DFT results

1. F4̄3m GaN (100) covered by I4/mmm XeF₂ (101), coincidence cell 2: r2SCAN+rVV10 with HSE06 band edges valence band step from GaN to XeF₂ -1.52 eV, conduction band step from GaN to XeF₂ -0.646 eV
2. P4mm BaTiO₃ (110) covered by R3̄m CdCN₂ (112̄0): r2SCAN+rVV10 with HSE06 band edges valence band step from BaTiO₃ to CdCN₂ 1.20 eV, conduction band step from BaTiO₃ to CdCN₂ 1.52 eV
3. I41/amd HfSiO4(101) on F-43m ScPtSb(110): r2SCAN+rVV10 with HSE06 band edges valence band step from ScPtSb to HfSiO₄ -4.87 eV, conduction band step from ScPtSb to HfSiO₄ 1.65 eV
4. P2₁2₁2₁ BaSiO₃ (001) covered by P2₁/c ZrO₂ (110): r2SCAN+rVV10 with HSE06 band edges valence band step from BaSiO₃ to ZrO₂ 1.18 eV, conduction band step from BaSiO₃ to ZrO₂ -0.0824 eV
5. I4̄2d CuGaS₂ (101) covered by Ia3̄ Pr₂O₃ (110): r2SCAN+rVV10 with HSE06 band edges (remark: 4f levels left out) valence band step from CuGaS₂ to Pr₂O₃ -1.38 eV, conduction band step from CuGaS₂ to Pr₂O₃ 1.48 eV
6. I-4 ZnGa2S4(100) on Pmc21 AlInN2(010) [wurtzite (10-10)]: r2SCAN+rVV10 with HSE06 band edges valence band step from AlInN₂ to ZnGa₂S₄ -0.114 eV, conduction band step from AlInN₂ to ZnGa₂S₄ 0.943 eV
7. Ibam Ba₂ZnAs₂ (010) covered by P2/c MgWO₄ (010): r2SCAN+rVV10 with HSE06 band edges valence band step from Ba₂ZnAs₂ to MgWO₄ -4.32 eV, conduction band step from Ba₂ZnAs₂ to MgWO₄ -0.620 eV
8. Fm3̄m LiI (100) covered by F4̄3m CdSe (100): r2SCAN+rVV10 with HSE06 band edges valence band step from LiI to CdSe 0.637 eV, conduction band step from LiI to CdSe -2.94 eV
9. P6₃mc ZnO (0001)A covered by P6̄c2 BaTiSi₃O₉ (0001): r2SCAN+rVV10 with HSE06 band edges valence band step from ZnO to BaTiSi₃O₉ -1.16 eV, conduction band step from ZnO to BaTiSi₃O₉ 1.39 eV
10. F-43m ZnTe(110) on Pnma GeSe(001): r2SCAN+rVV10 with HSE06 band edges valence band step from GeSe to ZnTe -0.441 eV, conduction band step from GeSe to ZnTe 0.261 eV
11. P42/ncm AuBr(001) on I4/mmm Rb2HgO2(001): r2SCAN+rVV10 with HSE06 band edges valence band step from Rb₂HgO₂ to AuBr -0.895 eV, conduction band step from Rb₂HgO₂ to AuBr -1.78 eV
12. F4̄3m InP (111)B covered by R3̄m TlBiS₂ (0001): r2SCAN+rVV10 with HSE06 band edges valence band step from InP to TlBiS₂ -0.115 eV, conduction band step from InP to TlBiS₂ -1.10 eV
13. Pbam PbZrO₃ (001) covered by I4̄2d AgAlSe₂ (101): r2SCAN+rVV10 with HSE06 band edges valence band step from PbZrO₃ to AgAlSe₂ 1.54 eV, conduction band step from PbZrO₃ to AgAlSe₂ 0.318 eV
14. R3̄m NaLuS₂ (101̄4) covered by Pnma InSbS₃ (001): r2SCAN+rVV10 with HSE06 band edges valence band step from NaLuS₂ to InSbS₃ -0.353 eV, conduction band step from NaLuS₂ to InSbS₃ -1.45 eV
15. F4̄3m GaP (110) covered by Ia3̄ La₂O₃ (110): r2SCAN+rVV10 with HSE06 band edges valence band step from GaP to La₂O₃ -2.54 eV, conduction band step from GaP to La₂O₃ 0.158 eV
16. Fm3̄m Na₂S (110) covered by Pnma LaLuO₃ (100): r2SCAN+rVV10 with HSE06 band edges valence band step from Na₂S to LaLuO₃ -0.619 eV, conduction band step from Na₂S to LaLuO₃ 2.35 eV
17. Pm3̄m SrZrO₃ (110) covered by Pnma GeS (001): r2SCAN+rVV10 with HSE06 band edges valence band step from SrZrO₃ to GeS 2.76 eV, conduction band step from SrZrO₃ to GeS -0.398 eV
18. I4̄ Cu₂ZnSnS₄ (001) covered by Fm3̄m BaO (100), coincidence cell 2: r2SCAN+rVV10 with HSE06 band edges valence band step from Cu₂ZnSnS₄ to BaO -0.941 eV, conduction band step from Cu₂ZnSnS₄ to BaO 0.956 eV
19. P6₃mc GaN (112̄0) covered by Pnma K₂SO₄ (100): r2SCAN+rVV10 with HSE06 band edges valence band step from GaN to K₂SO₄ -1.45 eV, conduction band step from GaN to K₂SO₄ 2.93 eV
20. R3m BaTiO₃ (112̄0) covered by Pbam PbZrO₃ (001): r2SCAN+rVV10 with HSE06 band edges valence band step from BaTiO₃ to PbZrO₃ 1.91 eV, conduction band step from BaTiO₃ to PbZrO₃ 1.78 eV
21. Fm-3m CaO(100) on P-4m2 AlGaAs2(100) [zincblende (110)]: r2SCAN+rVV10 with HSE06 band edges valence band step from AlGaAs₂ to CaO -2.79 eV, conduction band step from AlGaAs₂ to CaO 0.774 eV
22. Pnma SrZrO3(101) on F-43m BN(100): r2SCAN+rVV10 with HSE06 band edges valence band step from BN to SrZrO₃ -1.86 eV, conduction band step from BN to SrZrO₃ -2.35 eV
23. P-43m Cu3VS4(110) on P63/mmc WS2(0001): r2SCAN+rVV10 with HSE06 band edges valence band step from WS₂ to Cu₃VS₄ 0.630 eV, conduction band step from WS₂ to Cu₃VS₄ 1.13 eV
24. P4₂/mnm Bi₂MgO₆ (100) covered by P6₃mc CdS (112̄0): r2SCAN+rVV10 with HSE06 band edges valence band step from Bi₂MgO₆ to CdS 0.936 eV, conduction band step from Bi₂MgO₆ to CdS 2.06 eV
25. Fm3̄m PbS (100) covered by Fm3̄m NaBr (100): r2SCAN+rVV10 with HSE06 band edges valence band step from PbS to NaBr -2.67 eV, conduction band step from PbS to NaBr 2.23 eV
26. R3̄c Al₂O₃ (011̄2) covered by P2/c ZnWO₄ (010): r2SCAN+rVV10 with HSE06 band edges valence band step from Al₂O₃ to ZnWO₄ -0.852 eV, conduction band step from Al₂O₃ to ZnWO₄ -4.70 eV
27. I4̄2d ZnSnP₂ (110) covered by P2₁/c LaTaO₄ (100): r2SCAN+rVV10 with HSE06 band edges valence band step from ZnSnP₂ to LaTaO₄ -3.29 eV, conduction band step from ZnSnP₂ to LaTaO₄ -0.00600 eV
28. Fm-3m NaI(110) on C2/m Ga2O3(100): r2SCAN+rVV10 with HSE06 band edges valence band step from Ga₂O₃ to NaI 2.07 eV, conduction band step from Ga₂O₃ to NaI 2.37 eV
29. I4/mcm TlSe (100) covered by Ibam Ba₂ZnSb₂ (110): r2SCAN+rVV10 with HSE06 band edges valence band step from TlSe to Ba₂ZnSb₂ 0.506 eV, conduction band step from TlSe to Ba₂ZnSb₂ 0.598 eV
30. R3̄c Al₂O₃ (0001) covered by Pnma BaCu₂Se₂ (001): r2SCAN+rVV10 with HSE06 band edges valence band step from Al₂O₃ to BaCu₂Se₂ 2.92 eV, conduction band step from Al₂O₃ to BaCu₂Se₂ -3.59 eV
31. F4̄3m InP (100) covered by P4/nmm SrHBr (001): r2SCAN+rVV10 with HSE06 band edges valence band step from InP to SrHBr -2.08 eV, conduction band step from InP to SrHBr 1.32 eV
32. Fm-3m Na2Se(111) on Pnma SrCaSi(001): r2SCAN+rVV10 with HSE06 band edges valence band step from SrCaSi to Na₂Se -2.73 eV, conduction band step from SrCaSi to Na₂Se -0.629 eV